Ir (space group Fm-3m), free-standing 2.22 nm thick (111) film, 10 atomic layers, 300 K, current along [1-21]; RPBE on rescaled r2SCAN geometries (remark: not checked against measurements); ballistic electrical conductance per unit width with a rigid -0.2 eV shift of the Fermi level 48.3 G₀/nm; ballistic electrical conductance per unit width with a rigid -0.1 eV shift of the Fermi level 48.1 G₀/nm; ballistic electrical conductance per unit width with a rigid +0.1 eV shift of the Fermi level 48.8 G₀/nm; ballistic electrical conductance per unit width with a rigid +0.2 eV shift of the Fermi level 45.8 G₀/nm